First-principles data

ωB97M-V/SMD//B3LYP-D4 gives the aqueous cleavage of the Sc-O bond of Sc(OH)F(H2O)-OSc(OH)2(H2O) (a cluster model of Sc2O3) by OH⁻ (3 further explicit waters, etchant at 1 mol/L, hydrolysis) (remark: this method missed its lab check; includes the metal's uptake of water; the metal may hold too few waters; forms with a further bridge, which can be much lower, were left out) a TS electronic energy relative to free reactants (Sc-O bond breaking) of -146.4 kJ/mol and a relative electronic energy of the product complex (separated reactants set to zero) of -156.2 kJ/mol.
ωB97M-V/SMD//B3LYP-D4 gives the aqueous oxidation of the Ge-H bond of GeH(SiH3)2-H (a cluster model of SiGe) by HO2⁻ (3 further explicit waters, etchant at 1 mol/L, one-step oxidation) (remark: this method missed its lab check; probably too high, as this functional overestimates saddles with a long O-O bond) an electronic energy of the transition state relative to the separated reactants (Ge-O forms, H-O forms, Ge-H breaks, O-O breaks and H transfer) of 85.8 kJ/mol.